cubic cobalt phosphosulfide (P2$_1$3)
functional: r²SCAN
density ρ: 5.13 g/cc
energy relative to competing phases: 16 meV atom⁻¹
cohesive energy (E$_{coh}$): 4.28 eV per atom
experimental value: CoPS (pyrite-type derivative, tetragonal): density = 5.08 g/cm³ (298 K, X-ray density)

orthorhombic RbMoSbO$_6$ (Ima2)
functional: r²SCAN
density ρ: 4.81 g/cc
energy relative to competing phases: -22 meV atom⁻¹
cohesive energy (E$_{coh}$): 4.85 eV per atom